DFT results

Formula	Space group	Case	Functional	Remark	Result	experiment
Sc₂Zr₂Fe₂SiGe₃	Cm, No. 8	-	r2SCAN meta-GGA	-	mean distance from Ge to its 3 nearest neighbours 2.504 Å; mean distance from Si to its 3 nearest neighbours 2.240 Å	-
FrLi₂As	Pmmn, No. 59	-	HISS	-	calculated smallest direct gap 1.165 eV	-
ZrTiWTe₆	P312, No. 149	-	r²SCAN+rVV10	doubtful: the cell and its end members may not have kept one structure	energy of mixing from ZrTi2Te6 and ZrW2Te6 in the P-31m structure 14.93 meV/atom	-
rhombohedral As₂Te₃	-	two-dimensional structure, thickness of 2 layers	r²SCAN+D3(BJ)	-	electron affinity 4.33 eV	-
SrCaZnS₃	Cmcm, No. 63	-	HSE06 hybrid DFT	-	onset of strong absorption (10 per μm) 4.710 eV; reflectance at 589 nm 14.92 %; refractive index at 589 nm 2.259; extinction coefficient at 589 nm 0.000; refractive index at 193 nm 2.645; extinction coefficient at 193 nm 1.726	-
(101) Au₂In surface	I4/mcm, No. 140	6.8 Å thick film	GAM	-	work function 4.25 eV	-
(010) MgTe surface	Pmmn, No. 59	14.0 Å thick film	BLYP	-	ionization potential 5.24 eV	-
Ti₄SnTe₈	R3̄m, No. 166	antimony substituting for tellurium (Sb_{Te}) (4-fold site), 1 out of 16	vdW-DF3-opt2	doubtful: it includes the strain energy of another functional's geometry	substitution energy 0.65 eV	-
Ti₂Si	I4/mcm, No. 140	-	r2SCAN meta-GGA	-	lattice constant a 6.138 Å; lattice constant c 4.920 Å; density 4.436 g/cm³; mean distance to the nearest neighbour 2.574 Å; mean distance from Ti to its 15 nearest neighbours 2.980 Å	-
Ca₃Zn₂Ga₉	C2/m, No. 12	zirconium substituting for calcium (Zr_{Ca}) (12-fold site), 1 out of 6	r2SCAN meta-GGA	-	lattice constant a 13.17 Å; lattice constant b 9.776 Å; lattice constant c 4.251 Å; mean distance from the doped site to its 12 nearest neighbours 3.156 Å; change in volume per atom -2.881 %	-
PbZnTe2	R3m	-	HSE06+D3	-	volume 35.2 Å³ per atom	-
Rb₂GeClIBr₂	Immm, No. 71	-	r2SCAN meta-GGA	-	mean distance from I to its nearest neighbour 2.877 Å	-
BaZrO3	I4/mcm	Ge substituting for O (4-fold site), 1 in 24	revM11	doubtful	calculated widest gap near the Fermi level 6.697 eV	undoped BaZrO3 (cubic perovskite, Pm-3m): band gap = 5.3 eV
Fe₂AlSi	P4/mmm, No. 123	-	MACE-MPA-0 (machine-learned potential)	-	energy of formation -0.45 eV per atom	-
HfNiAuAl	P3̄m1, No. 164	zirconium substituting for hafnium (Zr_{Hf}), 1 out of 8	optB88-vdW	-	density of states within about 0.4 eV of the Fermi level 0.459 states/eV per atom	-
(010) BaAgBiSe₃ surface	P2₁/m, No. 11	4.3 Å thick film	HSE06 hybrid DFT	-	ionization potential 5.14 eV	-